1. HgS [P42/mnm]: AM05 highest zone-centre vibration of the computed cell 307.4 cm⁻¹
2. Ba2CdBiAs [Cmc21]: r2SCAN meta-GGA highest zone-centre vibration of the computed cell 149.0 cm⁻¹, energy of mixing from Ba2CdBi2 and Ba2CdAs2 in the Cmc21 structure 2.958 meV/atom
3. MgHgCd2Te4 [Cm]: HSE06 hybrid DFT highest zone-centre vibration of the computed cell 249.0 cm⁻¹
4. rutile SnO2 [P42/mnm]: r2SCAN meta-GGA highest zone-centre vibration of the computed cell 763.7 cm⁻¹
5. Ti4MgCd [Cmmm]: HSEsol highest zone-centre vibration of the computed cell 336.4 cm⁻¹, energy of mixing from Ti2Mg and Ti2Cd in the I4/mmm structure -27.13 meV/atom
6. PbFBr [P21/m]: r²SCAN+rVV10 highest zone-centre vibration of the computed cell 341.3 cm⁻¹
7. SrSnO3 [Cmcm]: HSE06 hybrid DFT highest zone-centre vibration of the computed cell 689.4 cm⁻¹
8. Sc2InAlGa2N6 [Pm]: HSE06 hybrid DFT highest zone-centre vibration of the computed cell 702.4 cm⁻¹, energy of mixing from Sc2InGa3N6 and Sc2InAl3N6 in the Pm structure 7.84 meV/atom
9. Fr2Rb2Cu3AgTe4 [Cm]: HSE06 hybrid DFT highest zone-centre vibration of the computed cell 168.3 cm⁻¹, energy of mixing from FrRbAg2Te2 and FrRbCu2Te2 in the P-3m1 structure 7.844 meV/atom
10. CsRbHfBr4I2 [Cm]: PET-MAD-S 1.6 (machine-learned potential) highest zone-centre vibration of the computed cell 196.9 cm⁻¹
11. RbK3N4F2 [Cm]: PET-MAD-S 1.6 (machine-learned potential) highest zone-centre vibration of the computed cell 1947 cm⁻¹, energy of mixing from K2N2F and Rb2N2F in the C2/m structure 2.591 meV/atom
12. KAcSn2Se4 [I4/mmm]: DFT (PBEsol) highest zone-centre vibration of the computed cell 200.5 cm⁻¹
13. Ir2BiSbP2 [P21]: BEEF-vdW highest zone-centre vibration of the computed cell 440.2 cm⁻¹
14. Cs2MgPbSe3S [Cm]: HSE06 hybrid DFT highest zone-centre vibration of the computed cell 307.6 cm⁻¹, energy of mixing from Cs2MgPbSe4 and Cs2MgPbS4 in the I-42m structure 1.893 meV/atom
15. KHS [P1]: PET-MAD-S 1.6+D3(BJ) (machine-learned potential) highest zone-centre vibration of the computed cell 4329 cm⁻¹
16. CsLiSnBr5Cl [P1]: HSE06 hybrid DFT highest zone-centre vibration of the computed cell 278.0 cm⁻¹, energy of mixing from CsLiSnCl6 and CsLiSnBr6 in the P312 structure -0.109 meV/atom
17. Ti3Fe2Ga3 [P-62m]: SevenNet-l3i5 (machine-learned potential) highest zone-centre vibration of the computed cell 295.0 cm⁻¹
18. Sn2SiGe5 [Cm]: GFN1-xTB (tight binding) highest zone-centre vibration of the computed cell 343.3 cm⁻¹, energy of mixing from SnSi3 and SnGe3 in the Cm structure -42.20 meV/atom
19. GaAl3PN2As [Pm]: DFT (PBEsol) highest zone-centre vibration of the computed cell 682.2 cm⁻¹, energy of mixing from GaAl3N3As and GaAl3P3As in the Pm structure 5.543 meV/atom
20. Cs2KNaOAt2 [Immm]: DFT (PBEsol) highest zone-centre vibration of the computed cell 268.5 cm⁻¹, shear modulus (Hill average) 4.20 GPa, Young's modulus (Hill average) 11.38 GPa, Poisson's ratio (Hill average) 0.355, longitudinal speed of sound in a polycrystal 1.990 km/s, transverse speed of sound in a polycrystal 0.945 km/s
21. wurtzite SiGe [P63mc]: Tersoff (force field) highest zone-centre vibration of the computed cell 446.6 cm⁻¹, energy of mixing from Si and Ge in the P63/mmc structure 8.959 meV/atom
22. CsRbCdZn2O4 [Cm]: r2SCAN meta-GGA highest zone-centre vibration of the computed cell 484.1 cm⁻¹
23. Rb2VF4 [I4/mmm], -1% biaxial strain in the (001) plane: MACE-MPA-0+D3(BJ) (machine-learned potential) highest zone-centre vibration of the computed cell 496.4 cm⁻¹, energy relative to the unstrained cell 1.313 meV/atom, mean in-plane stress, positive in tension -1.216 GPa
24. hexagonal BaCl2: r2SCAN meta-GGA highest zone-centre vibration of the computed cell 219.9 cm⁻¹
25. CsKTlTaSe4 [I222]: HSE06 hybrid DFT highest zone-centre vibration of the computed cell 274.8 cm⁻¹, energy of mixing from K2TlTaSe4 and Cs2TlTaSe4 in the I-42m structure 2.403 meV/atom
26. Rb2K2SrCa3Sb4 [Fmm2]: r2SCAN meta-GGA highest zone-centre vibration of the computed cell 216.2 cm⁻¹, energy of mixing from RbKCa2Sb2 and RbKSr2Sb2 in the P4mm structure 4.553 meV/atom
27. Mg2Cd2Zn2SeS5 [P1]: DFT (PBEsol) highest zone-centre vibration of the computed cell 350.4 cm⁻¹, energy of mixing from MgCdZnSe3 and MgCdZnS3 in the Cm structure -0.605 meV/atom, hole mass (harmonic mean over directions) 0.435 m_e
28. LuOF [R-3m]: SevenNet-l3i5 (machine-learned potential) highest zone-centre vibration of the computed cell 580.5 cm⁻¹
29. Zn2Si [Fm-3m]: BEEF-vdW highest zone-centre vibration of the computed cell 285.6 cm⁻¹
30. GaAl3P3As [Pm]: r2SCAN meta-GGA highest zone-centre vibration of the computed cell 434.3 cm⁻¹
31. SrBiSbSnO6 [R3]: DFT (PBEsol) highest zone-centre vibration of the computed cell 578.8 cm⁻¹
32. Sr3PbS [Pm-3m]: SOGGA11 highest zone-centre vibration of the computed cell 248.6 cm⁻¹